Computed values

| crystal | space group | case | measured | theory | remark | theoretical band gap [eV] |
|---|---|---|---|---|---|---|
| (100) La2Sb surface | I4/mmm | 9.1 Å thick film | bulk La2Sb (I4/mmm): band gap 0 eV (a metal, no gap) | r²SCAN | - | 0.00 |
| In4AlGaTe2Se4 | Cm | - | - | r²SCAN+D3(BJ) | - | 0.92 |
| Ge2Si10H3 | - | free-standing 2D crystal | - | LDA | - | 0.60 |
| (010) InGaB2As4 surface | P1 | 5.5 Å thick film | - | BEEF-vdW | doubtful: the gap is so narrow that the bands may be crossed or inverted | 0.07 |
| Sc5HfZn6 | - | (010)-oriented slab, approximately 14 Å thick, {110} in cubic notation, with lutetium replacing the outermost scandium | - | SOGGA | - | 0.00 |
| (11-20) CsScS2 surface | P6_3/mmc | 5.7 Å thick film | - | GGA-PBEsol | - | 1.43 |
| Hg6ZnCd5Se4Te8 | Fmm2 | - | - | LDA | - | 0.00 |
| SrInP | P4/nmm | (100) surface, 10.7 Å film | - | HSE12 | - | 0.00 |
| ordered Sb2Te0.5Se2.5 | Cm | - | - | r²SCAN+rVV10 | - | 0.28 |
| In4AlAsSb4 | Imm2 | - | - | HSE | - | 0.50 |
| ordered Na2.5Li0.5As | C2/m | - | - | optPBE-vdW | doubtful: so small a gap may close between the k-points | 0.08 |
| NiCu2Sn4 | R-3m | - | - | HSE | - | 0.00 |
| (110) Nb8V2Mo surface | C2/m | 8.7 Å thick film | - | HSE | - | 0.00 |
| Pb4CdS2Te3 | Cm | - | - | HSE | - | 0.90 |
| K2Cu2Si3C | I4mm | - | - | r²SCAN | - | 0.34 |
| GeS2 | Fdd2 | (100) surface, 9.2 Å film | bulk GeS2 (phase not stated): band gap 3.4 eV | BEEF-vdW | - | 1.78 |
| (110) ordered Ba0.5Sr1.5Zn surface | P4mm | 5.5 Å thick film | - | HSE | - | 0.00 |
| MgMnTeSe | Pmm2 | - | - | evGW0@r²SCAN | - | 2.29 |
| LaYBi2 | R-3m | - | - | r²SCAN | - | 0.00 |
| (11-20) GaAl2BP4 surface | P3m1 | 7.4 Å thick film | - | HSE | - | 2.16 |
| In4N2PAs | Cm | - | - | r²SCAN | - | 0.00 |
| (10-10) Mg3RhCu2 surface | P-3m1 | 11.4 Å thick film | - | HSE | - | 0.00 |
| Ta2CoSi2 | C2/m | - | - | HSE | - | 0.00 |
| (001) Co2Ni surface | I4_1/amd | 20.7 Å thick film | - | HSE | - | 0.00 |